{"formula": "amorphous InGaZnO4 (cooled at 3 K/ps)", "case": "Zn atom (bonded to 4 O at 1.90 to 2.08 Å), defect-free, quenched sample 7", "xc": "LAK on r²SCAN geometries", "remark": "such values missed their lab check; a learned potential made the glass", "⁶⁷Zn quadrupolar coupling constant C_Q [MHz]": -23.9}